Li5CuO4 (C2/m) by DFT-PBEsol → calculated smallest direct gap 1.238 eV
Hf2Cu3Ga (Fmmm) by r2SCAN+SOC → density of states within about 0.4 eV of the Fermi level 0.647 states/eV per atom
RbPbAs (P63mc), neutral Rb vacancy, 24-atom cell, from the pure elements by DFT (LDA) (remark: doubtful: it includes the strain energy of another functional's geometry) → defect formation energy 2.03 eV
alpha-WP2 by r2SCAN+SOC → density of states within about 0.2 eV of the Fermi level 0.265 states/eV per atom
TiTaMo2 (P4/mmm), Zr dopant on a Ta site, 1 out of 8 by DFT-r2SCAN → substitution energy 0.75 eV
(110) TiRh5Ga4 surface (P4/mmm), thickness t = 6.2 Å by HSE12s → work function 4.65 eV
YbAgO2 (R-3m), neutral Yb vacancy, 28-atom cell, from the pure elements by DFT-r2SCAN (remark: doubtful) → defect formation energy 10.84 eV
La2Au3AgSi4 (P-4m2), neutral Ag-on-Au antisite defect (5-fold site), simulation box of 30 atoms by DFT-PBEsol → density of states within about 0.4 eV of the Fermi level 0.329 states/eV per atom
RbKC2 (Pnma) by r2SCAN+D3(BJ)-ATM → calculated smallest direct gap 4.167 eV
Y2C3N6 (R-3c), Ba dopant on an Y site, 1 out of 8 by DFT-HSE06 → calculated widest gap near the Fermi level 4.487 eV, calculated gap between filled and empty levels 0.186 eV, net spin moment of the cell 1 μB, largest spin moment on one atom 0.089 μB
RbSiH3 (P21/m), (001) surface, 13.2 Å film by r2SCAN+D3(BJ) → calculated band gap 2.40 eV
RhCo3 (Pm-3m) by DFT-r2SCAN (remark: doubtful; without LO-TO splitting) → top optical phonon 249 cm⁻¹
Ag7Mn (P-1) by DFT-r2SCAN → lattice constant a 2.929 Å, lattice constant b 5.013 Å, lattice constant c 9.930 Å, density 9.820 g/cm³, mean distance to the nearest neighbour 2.860 Å, mean distance from Mn to its 12 nearest neighbours 2.873 Å
Mn3Al (Pm-3m) by DFT (LDA) → density of states within about 0.4 eV of the Fermi level 1.397 states/eV per atom, spin polarisation near the Fermi level 41.35 %, largest spin moment on one atom 1.331 μB, magnetocrystalline anisotropy (positive for an easy axis) 0.000 meV/atom, magnetocrystalline anisotropy per volume (positive for an easy axis) 0.000 MJ/m³, orbital moment of the most magnetic element 0.018 μB
MgCdS2 (Pmc21), neutral Mg-on-Cd antisite defect, simulation box of 32 atoms by DFT-HSE06 → calculated widest gap near the Fermi level 3.348 eV, calculated gap between filled and empty levels 3.348 eV
HfVSnS6 (Cm), two-dimensional crystal, N = 2 layers by r2SCAN+D3(BJ) → electron affinity 6.18 eV